First-principles data

tungstic oxide (WO3) (P21/c), ruthenium interstitial, chemical potentials referenced to the elemental phases
functional: HSE06
remark: a lower state may be missing; a hybrid suits this metal reservoir poorly; not checked against measurements
E_form (EF at midgap): -1.84 eV
most stable charge state with the Fermi level at midgap: 4 e
charge-state +5 formation energy (EF at the VB maximum): -9.57 eV
charge-state +4 formation energy (EF at the VB maximum): -8.17 eV
charge-state +3 formation energy (EF at the VB maximum): -6.12 eV
charge-state +2 formation energy (EF at the VB maximum): -3.62 eV

2H-aluminium nitride, technetium dopant on an aluminum site, charge -1, spin 5/2, about C3v symmetry, nucleus: Al with 4 N at 1.84 to 1.91 Å, 3.12 Å from the atom with the most spin, mean of 6 alike
functional: HSE06
remark: the isotropic part lacks core polarization
²⁷Al principal hyperfine constant Aii (smallest in magnitude): 2.52 MHz
intermediate-magnitude principal value of the ²⁷Al hyperfine tensor: 3.18 MHz
aluminum-27 A-tensor principal value with the largest magnitude: 4.27 MHz

Co(CO)3(NO) adsorbed on Si-terminated CoSi2(111) precovered with 5.4 N per nm², A = 1.12 nm²
functional: rev-vdW-DF2
remark: this method missed its lab check on clean surfaces; the surface itself rearranges; the layer rearranges into a higher form than its reference, and a lower one may exist; the layer has a lower arrangement that the search missed; may include a further rebuilding of the surface; the layer is metastable; it binds differently on the clean surface
ΔE_ads relative to the clean surface (positive = weaker adsorption): -1.24 eV

reaction Ir(CH2CHCH2)(CO)3(g) + 19/2 O3(g) → Ir(s) + 6 CO2(g) + 2 H2(g) + 19/2 O2(g) + 1/2 H2O(g)
functional: r2SCAN+rVV10//rev-vdW-DF2
remark: this method missed its lab check, putting depositions too far uphill
electronic reaction energy ΔEr: -37.69 eV
ΔG at 200 °C with each gas at 1 bar: -42.41 eV
ΔG at 300 °C with each gas at 1 bar: -43.36 eV
ΔG at 400 °C with each gas at 1 bar: -44.30 eV

amorphous 1:2:1 indium-gallium-zinc oxide, O atom (bonded to 1 In and 2 Ga at 1.88 to 2.15 Å), quenched sample no. 7, free of defects
functional: r2SCAN with semicore states
remark: such values missed their lab check; a learned potential made the glass; the sign means little, as η is near 1
¹⁷O quadrupolar coupling constant C_Q: 3.70 MHz

bulk solid phase of CdF2 (Fm-3m), etch reaction CdF2(s) + NH3(g) → CdF2(NH3)(g)
functional: HSE06-D3(BJ)//r2SCAN+rVV10
remark: only r2SCAN+rVV10 has a lab check's verdict
net reaction energy per atom removed: 2.17 eV

bilayer of GaSe-type Ga2SSe (S-Ga-Ga-Se from the bottom) on SnS2 with its upper layer shifted 5/12 of the cell's long diagonal from AbC CbbC stacking, planes lettered upward from the bottom, anions in caps, common lattice by strain, AbC AccA at slide fraction 1/3
functional: r2SCAN+rVV10
remark: not checked against measurements
energy relative to AbC AccA stacking: 8.51 meV per unit cell
spacing of the atomic planes bounding the van der Waals gap: 3.190 Å
potential step (top vacuum minus bottom vacuum): 247.8 mV

hydroxylated monoclinic HfO2(-111), with 2.3 terminal OH, 2.3 bridging OH and 2.3 H2O per nm², surface O atom (bonded to Hf, and to Si of the adsorbate; accepting 2 H bonds from O; 0.4 Å below the adsorbate-free surface's top heavy atom) beside reacted SiCl4 (split into Cl3Si (on Hf and O) and Cl (with no bond to the surface)), coverage 0.76 per nm²
functional: r2SCAN on r2SCAN+rVV10 geometries
remark: other products may be lower
Bader effective charge of oxygen in the ground state: -1.47 e
q_Bader(O) with the core hole (hole charge included): -0.87 e

intermediate 1 for Si-N scission in SiF3-NHSi(NH2)3 (Si3N4 cluster model) by aqueous HF2⁻, 3 further explicit waters, etchant at 1 mol/L, associative path; at this point: adduct
functional: B3LYP-D4/C-PCM
distance between the central Si and the leaving N: 1.722 Å

gaseous GeEt2Cl2, name: dichlorodiethylgermane
functional: binary-encounter-Bethe (BEB) theory on G0W0 levels//ωB97X-D3(BJ)
remark: not checked against measurements
electron impact energy at maximum σ_ion: 69 eV

monoclinic gallia, arsenic dopant on a gallium site, gallium site having 6 oxygen neighbours, mean distance 2.00 Å, excess of spin-up over spin-down worth 1 μB at charge +1 and 0 μB at charge 0, charge +1 relaxed to a metastable form
functional: DD-r2SCAN
remark: one charge is never the lowest (negative U); the host also self-traps holes; such barriers missed their lab check, and real ones can be far lower
classical hole-capture energy barrier from the crossing of the configuration-coordinate curves, initial charge 0: 1.04 eV
activation barrier for capture of a hole at charge 0, Marcus model: 0.67 eV

silicon dangling bond with two Si neighbors and one O neighbor, near the interface between Si(001) and HfSiO4, 0.7 Å into the Si from interface 1, the upper (001) face of Si against HfSiO4, total charge 0, reaction: Si-H + H′2 → Si-H′ + HH′
functional: r2SCAN
remark: one path at one site in one model; the products have a lower arrangement; the same calculation in HSE06 missed its lab check
EFS relative to isolated neutral passivated site + H2(g): 0.37 eV

AlN (P63mc) with Te on 1.39% of the N sites (6.7×10²⁰ cm⁻³), periodic array of neutral dopants, at the undoped r2SCAN lattice, site symmetry m, no spin-orbit coupling
functional: LAK on r2SCAN geometries
remark: not checked against measurements
calculated band center of the majority-spin Te p states within the gap relative to E_VBM: 0.69 eV
calculated lower edge of the majority-spin Te p in-gap level relative to the valence band maximum: 0.47 eV
calculated E_top(Te p, majority spin, in gap) − E_VBM: 0.90 eV
occupancy f of the majority-spin gap level with Te p character: 100 %
Te site projection of the spin-majority Te p-derived gap state: 39 %

hafnon (hafnium(IV) silicate), fluorine dopant on an oxygen site neighboring a hydrogen interstitial, charge -1, spin 1/2, about C1 symmetry, nucleus: Si with 4 O at 1.62 to 1.63 Å, 2.98 Å from the atom with the most spin
functional: HSE06
remark: this charge is never the stable one; the isotropic part lacks core polarization
²⁹Si Fermi contact term: -8.52 MHz
²⁹Si dipolar hyperfine coupling T (A∥ = a_iso + 2T): -0.36 MHz

ZrO2 on Al2O3 (both amorphous), Al atom (bonded to 5 O at 1.83 to 2.03 Å; 1.8 Å from the defect's centre; 1.7 Å into the amorphous Al2O3 from the interface) at an O vacancy (charge +2; 0.1 Å into the amorphous Al2O3 from the interface) in a stack
functional: HSE06 ΔSCF
remark: atoms' shifts narrowly missed their lab check; one small model of the interface; includes a wider rearrangement of the stack; atoms move off their sites; the defect has rebonded away from its first site; the frozen core made Al's shifts 12% off in test molecules
Al 2p binding energy shift relative to the average inside the defect-free amorphous Al2O3: 0.79 eV

clean Si(001)-2x1 with its in-plane lattice constant changed by +3.0%, neutral Al atom on Si's site, surface supercell of 2.51 nm²
functional: r2SCAN+rVV10
remark: this method missed its lab check; a bare dimer is flat rather than buckled in some state; a structure isn't fully relaxed; includes a rearrangement of the surface; on this stretched face a flat dimer may be lower; the reference has a trapped carrier, so it depends on that one's depth
layer-9-to-layer-3 segregation energy, beneath-dimer-row position, negative values favour segregation: -0.82 eV
E_seg(9→4), site below a dimer row, negative = favourable: -1.16 eV

cubic boron monoarsenide (F-43m), vacancy on the arsenic sublattice, total magnetic moment 0 μB for q = +1 and 1 μB for q = 0
functional: HSE06
remark: the same atoms are lower as another defect
generalised configuration coordinate offset ΔQ between the +1 and 0 charge states: 0.83 amu^½ Å
peak atomic displacement for the +1/0 charge-state pair: 0.05 Å

gaseous NHMe, name: methylaminyl radical
functional: binary-encounter-Bethe (BEB) theory on Hartree-Fock orbitals with an ωB97M-V threshold
remark: not checked against measurements; its ionization threshold is unsure
Maxwellian electron-impact ionization rate coefficient at Te = 2 eV: 7.4e-17 m³/s

Ti_W defect in a free-standing 2H-WTe2 monolayer
functional: r2SCAN+rVV10
remark: not checked against measurements
E^f[D^0] with hcp Ti and bcc W as reservoirs: -1.31 eV

magnesium aluminium oxide (MgAl2O4) (Fd-3m), spinel structure, sheared along [1-10] on (111), with the other stress components free to relax
functional: RPBE
remark: past the first instability in r2SCAN
shear stress based on instantaneous area at a shear strain γ of 43.8%: 14.5 GPa
shear stress based on instantaneous area at a shear strain γ of 45.5%: 14.0 GPa

m-zirconium oxide, niobium dopant on a zirconium site neighboring a vacancy on the oxygen sublattice, charge -2, spin 1/2, on the O site with 4 Zr at a mean 2.21 Å, about C1 symmetry, nucleus: Zr with 6 O at 2.02 to 2.35 Å, 3.13 Å from the atom with the most spin
functional: HSE06
remark: hardly checked against measurements for such a metal; the isotropic part is numerically unsure by about 3 MHz; the isotropic part lacks core polarization
⁹¹Zr hyperfine interaction tensor eigenvalue closest to zero: 6.18 MHz
intermediate-magnitude principal value of the ⁹¹Zr hyperfine tensor: 8.38 MHz
⁹¹Zr principal hyperfine coupling constant of largest magnitude: 10.1 MHz

aqueous Ge-O scission with HF as the etching species (Ge(OH)3-OGe(OH)3 cluster for GeO2), no added explicit water, 1 mol L⁻¹ etchant, associative reaction path
functional: r2SCAN-D4/SMD//B3LYP-D4
remark: this method missed its lab check
Gibbs free energy of association of the separated reactants into the reactant complex at 25 °C: -6.3 kJ mol⁻¹
Gibbs free energy of the first transition state (Ge-F bond formation and H transfer) relative to the separated reactants at 25 °C: 41.2 kJ mol⁻¹
free energy of the adduct intermediate relative to the isolated reactants at 25 °C: -16.8 kJ mol⁻¹
ΔG‡ of the second TS (Ge–O scission with H transfer, 25 °C) measured from the separated reactants: 47.1 kJ mol⁻¹
ΔG of the product complex vs. separated reactants (25 °C): -10.9 kJ mol⁻¹

aqueous reaction HF + H12OSi6 (SMILES O[SiH]1[SiH2][SiH2][SiH2][SiH2][SiH2]1) → SiHF(OH)(SiH2SiH2SiH2SiH2SiH3), undissociated species, c = 1 mol/L, pure H2O as implicit solvent only
functional: LC-ωPBE-D3(BJ)/SMD//B3LYP-D4
remark: checked against only a few measurements; the continuum hydrates HF too weakly
free-energy change ΔG from reactants to products at 25 °C: -97.1 kJ mol⁻¹

transition state for conversion of SiH2Cl2 and HBr into SiHBrCl2 and H2 by homogeneous vapor-phase protonolysis, singlet PES
functional: ωB97X-D3(BJ)
magnitude of the imaginary vibrational frequency: 822 cm-1
bond length d_Si–H of the additional bond between the two reacting species: 1.79 Å
bond order (Mayer) of the additional Si···H bonding interaction between the reactants: 0.23
total Hirshfeld charge of the reactant 1 fragment: 0.15 e

amorphous In-Zn oxide (In:Zn = 2:1), In atom (bonded to 4 O and 2 H; to 5 O without the defect; 1.85 Å from the defect) at an O vacancy holding two H (charge 0; as two H on metals; the missing O was bonded to 3 In and 1 Zn; nearest metals In at 2.0 Å, In at 2.1 Å, In at 2.4 Å, Zn at 2.7 Å and In at 3.3 Å)
functional: r2SCAN
remark: such values missed their lab check, which had only other elements; a learned potential made the glass
nuclear quadrupole interaction constant C_Q(¹¹⁵In): 108 MHz
ηQ: 0.18

CH2OH* → CH2* + OH* on the Al/Cu-terminated η2-CuAl(001) surface, indexed with b < c < a
functional: rev-vdW-DF2
remark: not checked against measurements
energy of reaction with all species adsorbed separately: -1.10 eV

AlN (wurtzite), Li content 12.5% and P content 12.5% of cation sites, 0 GPa, one Al36Li6P6N48 quasirandom supercell, lowest of the unconstrained ferroelectric switching paths found, 48 formula units
functional: r2SCAN+rVV10
saddle-point volume per cation site: 20.81 Å3
(c/a)_TS: 1.608
calculated electronic band gap (at the transition state): 0.65 eV

4H-carborundum, magnesium dopant on a silicon site neighboring a titanium dopant on a silicon site, 4H polytype, charge 0, spin 1, on the quasi-cubic site of Si and the quasi-cubic site of Si, about C1 symmetry, nucleus: Si with 4 C at 1.85 to 1.88 Å, 1.85 Å from the atom with the most spin
functional: HSE06
remark: the ground state is unsure; the isotropic part lacks core polarization
weakest principal silicon-29 hyperfine coupling: 14.4 MHz
median-magnitude eigenvalue of A(²⁹Si): 15.0 MHz
silicon-29 hyperfine interaction along the principal axis of strongest coupling: 15.7 MHz

RuSi (Pm-3m), He trapped at a vacancy of Ru, He next to 8 Si and 6 Ru, including the vacancy's formation, He taken from He gas, removed Ru referred to the pure element
functional: PBEsol on rescaled r2SCAN geometries
remark: not checked against measurements
solution energy E_sol excluding zero-point energy: 3.60 eV
solution energy including r2SCAN zero-point energy: 3.72 eV

Os2Al3 (I4/mmm), substrate-free layer, 1.32 nm thick, parallel to the (110) plane, thickness of 6 atomic planes
functional: r2SCAN
electronic density of states at the Fermi energy, N(EF): 0.627 states/(eV atom)

the aqueous half-reaction [TiF5(OH)]²⁻ + H⁺ + e⁻ ⇌ [TiF5(H2O)]²⁻
functional: r2SCAN-D4/SMD//B3LYP-D4 with 12 explicit outer waters
remark: the method's mean absolute error on like measurements is 0.30 V
E° vs SHE: -0.79 V

clean (001)-oriented C54 TiSi2 surface, surface Si atom (bonded to 2 Si and 4 Ti, and to C of the adsorbate; 0.1 Å below the adsorbate-free surface's top heavy atom) beside intact adsorbed CH2, adsorbed at an areal density of 0.64/nm²
functional: PBEsol ΔSCF on r2SCAN+rVV10 geometries
remark: its lab check passed, but had no case like this; the thin slab distorts; the surface is metastable, as it has a lower form
Si 2p3/2 core-level binding energy relative to EF (calibrated against one experimental peak): 99.59 eV
XPS chemical shift of Si 2p3/2 from the substrate component: 0.44 eV